formula  symmetry  case  method  result
intermetallic LaIrIn(11-21)  P-62m, hexagonal  -  PET-MAD  MLIP molecular adsorption energy of CH4 (MLIP-relaxed structures) -0.34 eV; MLIP energy of adjacent coadsorbed CH4 fragments (MLIP-relaxed structures) -0.13 eV
intermetallic MgPdPt(210)  Pnma, orthorhombic  -  PET-MAD  MLIP molecular adsorption energy of CH4 (MLIP-relaxed structures) -0.17 eV; MLIP energy of adjacent coadsorbed CH4 fragments (MLIP-relaxed structures) -0.05 eV
tantalum molybdenum carbide (Ta3MoC4)  Pm-3m, cubic  (111) slab  PET-MAD  MLIP molecular adsorption energy of CH4 (MLIP-relaxed structures) -0.29 eV; MLIP energy of adjacent coadsorbed CH4 fragments (MLIP-relaxed structures) -1.83 eV
intermetallic LaIrZn(101)  Pnma, orthorhombic  -  PET-MAD  MLIP molecular adsorption energy of CH4 (MLIP-relaxed structures) -0.38 eV
lanthanum palladium phosphide (LaPdP)  P63/mmc, hexagonal  (10-12) slab  PET-MAD  MLIP molecular adsorption energy of CH4 (MLIP-relaxed structures) -0.42 eV; MLIP energy of adjacent coadsorbed CH4 fragments (MLIP-relaxed structures) 0.23 eV